{"formula": "Rb₂Cu₂ZrS₄", "sg": "P1̄", "case": "substitutional barium on the rubidium site (Ba(Rb)), 1 out of 6", "xc": "vdW-DF3-opt2", "substitution energy [eV]": -1.1}
{"formula": "zinc-blende ZnS", "sg": "F-43m", "case": "Te substituting for Zn, 1 in 16", "xc": "DFT (PBEsol)", "substitution energy [eV]": 3.7}
{"formula": "diamond cubic elemental tin", "case": "cobalt on a lattice site (Co(Sn)), 1 out of 32", "xc": "AM05", "remark": "doubtful: it includes the strain energy of another functional's geometry", "substitution energy [eV]": 2.1}
{"formula": "ordered CdSe₀.₇₅Te₀.₂₅", "sg": "Pm", "case": "substitutional phosphorus on the selenium site (P(Se)) (site 3 of 3), 1 out of 12", "xc": "DFT (LDA)", "remark": "doubtful: it includes the strain energy of another functional's geometry", "substitution energy [eV]": 1.9}
{"formula": "caesium silver indium chloride", "sg": "I4/mmm", "case": "substitutional tellurium on the chlorine site (Te(Cl)), 1 out of 18", "xc": "DFT (r2SCAN)", "substitution energy [eV]": 3.3}
{"formula": "ScCuOS", "sg": "R3̄m", "case": "substitutional selenium on the oxygen site (Se(O)), 1 out of 8", "xc": "r2SCAN+D3(BJ)-ATM", "substitution energy [eV]": 5.3}
{"formula": "CrHfCN", "sg": "P4/mmm", "case": "Ti substituting for Hf, 1 in 8", "xc": "DFT (PBEsol)", "substitution energy [eV]": -0.1}
{"formula": "Pd₅Cu₅B₂", "sg": "F4̄3m", "case": "substitutional carbon on the boron site (C(B)), 1 out of 4", "xc": "DFT (r2SCAN)", "substitution energy [eV]": 2.1}
{"formula": "CuH₆N₂Br", "sg": "C2/c", "case": "substitutional zinc on the copper site (Zn(Cu)), 1 out of 4", "xc": "r2SCAN+rVV10", "substitution energy [eV]": 1.3}
{"formula": "ordered Ga₁.₅Al₀.₅NP", "sg": "P3m1", "case": "substitutional oxygen on the nitrogen site (O(N)) (next to 1 Al and 3 Ga), 1 out of 8", "xc": "DFT (LDA)", "remark": "doubtful: it includes the strain energy of another functional's geometry", "substitution energy [eV]": -1.8}
{"formula": "alpha-ThSi2-type lanthanum digermanide", "case": "substitutional arsenic on the germanium site (As(Ge)), 1 out of 20", "xc": "GAM", "remark": "doubtful: it includes the strain energy of another functional's geometry", "substitution energy [eV]": -0.1}
{"formula": "ZrNi₄In", "sg": "F4̄3m", "case": "substitutional gallium on the indium site (Ga(In)), 1 out of 4", "xc": "DFT (PBEsol)", "substitution energy [eV]": -0.2}
{"formula": "Yb2CdS4", "sg": "I41/amd", "case": "Ag substituting for Cd, 1 in 4", "xc": "MACE-MPA-0 (machine-learned potential)", "substitution energy [eV]": 1.5}
{"formula": "Sr2Pt3Al4Ge", "sg": "P-4m2", "case": "In substituting for Ge, 1 in 4", "xc": "r2SCAN+SOC", "remark": "doubtful: it includes the strain energy of another functional's geometry", "substitution energy [eV]": 0.2}
{"formula": "ordered In₀.₇₅Al₀.₂₅As₀.₂₅Sb₀.₇₅", "sg": "P3m1", "case": "substitutional zinc on the aluminum site (Zn(Al)), 1 out of 4", "xc": "hybrid DFT (HSE06)", "substitution energy [eV]": 0.5}
{"formula": "ordered AlAs₀.₂₅Sb₀.₇₅", "sg": "I4̄2m", "case": "substitutional tin on the aluminum site (Sn(Al)) (site 1 of 2), 1 out of 16", "xc": "PET-OMat-S+D3(BJ) (machine-learned potential)", "substitution energy [eV]": 0.6}
{"formula": "HfNb3CN2", "sg": "C2", "case": "Si substituting for C, 1 in 5", "xc": "SevenNet-0 (machine-learned potential)", "substitution energy [eV]": 2.2}
{"formula": "stannite copper cadmium tin sulphide", "case": "substitutional mercury on the cadmium site (Hg(Cd)), 1 out of 4", "xc": "DFT (r2SCAN)", "substitution energy [eV]": 1.1}
{"formula": "Ca₂MgPd₄Sb₃", "sg": "P4̄m2", "case": "substitutional cadmium on the calcium site (Cd(Ca)), 1 out of 8", "xc": "optB88-vdW", "remark": "doubtful: it includes the strain energy of another functional's geometry", "substitution energy [eV]": 2.4}
{"formula": "magnesium tetraphosphide", "sg": "P1̄", "case": "substitutional tellurium on the phosphorus site (Te(P)) (4-fold site), 1 out of 24", "xc": "DFT (LDA)", "remark": "doubtful: it includes the strain energy of another functional's geometry", "substitution energy [eV]": 1.2}
{"formula": "Pb4SnSSe4", "sg": "R3m", "case": "As substituting for S, 1 in 4", "xc": "SOGGA", "remark": "doubtful: it includes the strain energy of another functional's geometry", "substitution energy [eV]": 1.2}
{"formula": "TiSnPt₂Se₈", "sg": "P1̄", "case": "substitutional chlorine on the selenium site (Cl(Se)) (site 4 of 4), 1 out of 16", "xc": "PET-OMAD-S (machine-learned potential)", "remark": "doubtful: it includes the strain energy of another functional's geometry", "substitution energy [eV]": -0.9}
{"formula": "β-HgS", "sg": "F-43m", "case": "Pb substituting for Hg, 1 in 16", "xc": "hybrid DFT (HSE06)", "substitution energy [eV]": -0.1}
{"formula": "BaCa₂Mg₂In₂", "sg": "R3̄m", "case": "substitutional lead on the indium site (Pb(In)), 1 out of 8", "xc": "PBEsol+D3(BJ)", "remark": "doubtful: it includes the strain energy of another functional's geometry", "substitution energy [eV]": -0.5}